Ti3Cu4In (space group P4/mmm), neutral Ti vacancy (site 1 of 3), 32-atom cell
functional: DFT-r2SCAN
density of states within about 0.4 eV of the Fermi energy: 0.654 states/eV per atom
spin polarization near the Fermi level: 11.33 %
total magnetic moment per cell: 8.315 μB
largest atomic spin magnetic moment: 1.074 μB